DFT results

r²SCAN+rVV10 run on Sc2CoAl4Ge2 in I4/mmm, Cu substituting for Ge, 1 in 8 finished: electronic DOS in a window of about ±0.4 eV centered on the Fermi energy = 0.337 states/eV per atom
rev-vdW-DF2 run on monoclinic ScY4Se7 in No. 8, substitutional P impurity at the Se site (P_Se) (site 5 of 7), substituted fraction x = 1/21 finished: electronic DOS in a window of about ±0.4 eV centered on the Fermi energy = 0.180 states/eV per atom
SOGGA run on hexagonal Ni3N finished: electronic DOS in a window of about ±0.4 eV centered on the Fermi energy = 0.698 states/eV per atom
DFT (r2SCAN) run on monoclinic SnSi3C in No. 12, neutral Si vacancy defect (Vac_Si) (next to 1 C), supercell of 30 atoms finished: electronic DOS in a window of about ±0.4 eV centered on the Fermi energy = 0.270 states/eV per atom
DFT (PBEsol) run on monoclinic Sn3In3Au4Sb2 in No. 8, neutral Sn-on-Au antisite defect (Sn_Au) (next to 5 In and 3 Sb), supercell of 36 atoms finished: electronic DOS in a window of about ±0.4 eV centered on the Fermi energy = 0.424 states/eV per atom
DFT (LDA) run on hexagonal Sc5Ge3 in No. 193 finished: electronic DOS in a window of about ±0.4 eV centered on the Fermi energy = 0.707 states/eV per atom
WC run on triclinic Al2MoTi2 in No. 2 finished: electronic DOS in a window of about ±0.4 eV centered on the Fermi energy = 0.736 states/eV per atom
BEEF-vdW run on monoclinic Mo2Nb2S7Se in No. 6 finished: electronic DOS in a window of about ±0.4 eV centered on the Fermi energy = 0.534 states/eV per atom
vdW-DF-cx run on rhombohedral In3MgCa4 in No. 166, substitutional Ga impurity at the In site (Ga_In) (14-fold site), substituted fraction x = 1/12 finished: electronic DOS in a window of about ±0.4 eV centered on the Fermi energy = 0.503 states/eV per atom
SCAN+rVV10 run on orthorhombic SnNi2Sc5 in No. 69, neutral Ni-on-Sn antisite defect (Ni_Sn), supercell of 32 atoms finished: electronic DOS in a window of about ±0.4 eV centered on the Fermi energy = 1.114 states/eV per atom
hybrid DFT (HSE06) run on tetragonal Al6PtSr in No. 123, substitutional Ag impurity at the Pt site (Ag_Pt), substituted fraction x = 1/4 finished: electronic DOS in a window of about ±0.4 eV centered on the Fermi energy = 0.239 states/eV per atom
BLYP run on tetragonal BiPt12Mg3 in No. 123, neutral Pt vacancy defect (Vac_Pt) (site 5 of 5), supercell of 32 atoms finished: electronic DOS in a window of about ±0.4 eV centered on the Fermi energy = 0.676 states/eV per atom